We ran CCSD(T)//ωB97X-D3(BJ) on the gas-phase dissociation SiH2ClBr → SiH2Br + Cl (remark: not checked against measurements) and found that its energy required to break the bond at T = 0 K is 4.65 eV. We ran ωB97M-V/SMD//B3LYP-D4 with no outer waters on the aqueous conversion of [Ni(NH2O)(H2O)5]⁺ (octahedral, triplet, ligand bound by 1 amine N) to [Ni(NH2O)(H2O)4]⁺ (octahedral, triplet, ligand bound by 1 O on N and 1 amine N) (balanced by liquid water; ligand, in any protonation state: hydroxylamine) (remark: not checked against measurements) and found that its ΔG⦵ at 25 °C is 0.5 kJ mol⁻¹. When aqueous-phase C5H6N⁺ (singlet; ligand, in any protonation state: pyridine) is calculated with B3LYP-D4/C-PCM with no outer waters, the N–H bond length for the most positively charged H is 1.024 Å and the zero-point energy correction is 269.2 kJ mol⁻¹. When the reaction EtSH → SEt* + H* (by S-H scission, opening one of the surface's Si-O bonds; EtSH = ethanethiol) on methylated amorphous SiO2 (a model of SiOCH), with 2.8 Si-CH3 and 1.4 OH per nm² (1.45 nm² cell, gas at 10 Pa) is calculated with transition-state theory on r²SCAN+rVV10 (remark: this method missed its lab check on sticking probabilities; one patch of a glass that a learned potential made; the slab may have a lower form), the Arrhenius activation energy for reaction from the adsorbed state (250 °C) is 1.43 eV, the log10 A (s⁻¹), reaction from the adsorbed state, 250 °C is 11.1, the log10 of the forward rate constant from the adsorbed state (s⁻¹) at 250 °C is -2.7, the log10 of the back-reaction rate constant in s⁻¹ at 250 °C is 2.3 and the log₁₀ of the forward reaction rate per surface site (s⁻¹) at 250 °C, back reaction ignored is -9.3.